Simulation summary

According to r2SCAN+rVV10, Cd6S4SeTe (Cm) has a conduction-band effective mass of 0.12 m₀.

According to r2SCAN+D3(BJ), the zirconium platinum sulfide ZrPtS4 (P2/m, #10) has a conduction-band effective mass of 0.45 m₀.

At the HSEsol level, CsCl-type InRh (+1.5% uniaxial strain along [111]) shows a density of states within about 0.2 eV of the Fermi energy of 0.354 states/eV per atom and a mean carrier speed at the Fermi energy of 7.545 10⁵ m/s.

According to SevenNet-l3i5 (machine-learned potential), yttrium titanium tantalate (YTiTaO6) (P-31c, #163) has an E_form of -3.17 eV/atom.

At the SOGGA11 level, WSeTe (P-1, #2) (C2/m order) shows a theoretical bandgap of 0.00 eV.

At the DFT (LDA) level, ordered Mg0.75Cd0.25F2 (Cmmm, #65) (+1.5% biaxial strain in the (100) plane) shows a cell volume per atom of 12.0 Å3/atom.

According to DFT-PBEsol, intermetallic RhPt2Cu4Ni (I4/mmm, #139) has a cell volume per atom of 12.5 Å3/atom.

According to DFT-PBEsol, Zr3SiN (Cmcm) has a bulk modulus K of 173 GPa.

According to optB88-vdW, ZnAs2F12 (P-1, #2) (at 4.5 GPa) has a conduction-band effective mass of 0.72 m₀.

At the vdW-DF-cx level, n = 2 Ruddlesden–Popper Ti2Sr3O7 (-3% biaxial strain in the (110) plane) shows a theoretical Eg^dir of 2.124 eV.

According to evGW@r2SCAN, the potassium thallium oxide KTlO (C2/m, #12) (-1.2% uniaxial strain along [010]) has a theoretical bandgap of 2.43 eV.

According to DFT-r2SCAN, the potassium strontium antimonide KSrSb (P6_3/mmc, #194) (remark: without LO-TO splitting) has an ω_max(Γ) of 143 cm-1.